First-principles data

formula  space group  case  functional  result
m-hafnia (001) surface  -  10.6 Å film  HSE06@PBE  ionization potential 8.43 eV
rhombohedral BAlSb2 (11-20) surface  R3m  8.1 Å film  LDA  surface energy 0.64 J/m²
tetragonal Pb3STe2 (100) surface  I4/mmm  4.5 Å film  r2SCANh  calculated band gap 1.79 eV
tetragonal Rb4HCl3 (110) surface  P4/mmm  16.1 Å film  PBEsol  distance between the film's outermost nuclei 13.08 Å; shortest distance between two atoms 2.930 Å